crystal & space group & case & method & result \\
\hline
trigonal K$_3$ZrNb$_2$O$_9$ & P-3m1 & substitutional tantalum impurity at the niobium site, 1 in 6 & r²SCAN & lattice constant a 5.739 Å; lattice constant c 7.034 Å; mean distance from the doped site to its 6 nearest neighbours 1.992 Å; change in volume per atom -0.028 % \\
orthorhombic HfNb$_2$IrO$_8$ & Cmmm & - & r²SCAN & lattice constant a 6.787 Å; lattice constant b 6.818 Å; lattice constant c 6.098 Å \\
tetragonal MoIr$_2$Co & I4/mmm & - & r²SCAN & lattice constant a 3.832 Å; lattice constant c 7.498 Å \\
trigonal In$_2$GeSTe$_2$ & P3m1 & - & GGA-PBEsol & lattice constant a 4.146 Å; lattice constant c 10.31 Å; density 6.380 g/cm³; mean distance to the nearest neighbour 2.884 Å; shortest distance between two atoms 2.772 Å \\
tetragonal Ti$_5$AgAl$_4$ & P4/mmm & - & r²SCAN & lattice constant a 2.823 Å; lattice constant c 20.32 Å \\
rhombohedral Y$_3$Sc$_4$N$_7$ & R-3m & substitutional strontium impurity at the yttrium site (site 1 of 2), 1 in 9 & r²SCAN & lattice constant a 3.315 Å; lattice constant c 56.93 Å; mean distance from the doped site to its 6 nearest neighbours 2.527 Å; change in volume per atom 1.020 % \\
tetragonal Zr$_3$Pt$_5$ & P4/mmm & substitutional yttrium impurity at the zirconium site (14-fold site), 1 in 12 & r²SCAN & lattice constant a 3.507 Å; lattice constant c 11.67 Å; mean distance from the doped site to its 14 nearest neighbours 3.129 Å; change in volume per atom 0.853 % \\
cubic La$_5$Ru$_3$Ga$_2$ & I2$_1$3 & substitutional tin impurity at the gallium site, 1 in 8 & r²SCAN & lattice constant a 9.935 Å; mean distance from the doped site to its 3 nearest neighbours 2.781 Å; change in volume per atom 0.999 % \\